Calculated properties

Q: What does r²SCAN give for the nitrogen–silicon complex (N_i–Si_Al) in wurtzite AlN (q = 0, point group Cs)?
A: The N-N bond distance at the defect site is 1.477 Å, the length of the shortest Si–N bond at the defect center is 1.654 Å and the net spin magnetic moment is 0 μB.

Q: What does RPBE at r²SCAN's lattice give for Mn on Ga's site next to interstitial N in wurtzite GaN [P63mc] (charge -1, Cs symmetry)?
A: The N-N bond distance at the defect site is 1.435 Å.

Task: estimate the GGA-PBEsol result for the vacancy–nitrogen complex (V_B–N_B) in hexagonal BN (defect charge 0, Cs point symmetry, lattice constants taken from experiment).
Answer: minimum N-N bond distance at the defect site 1.242 Å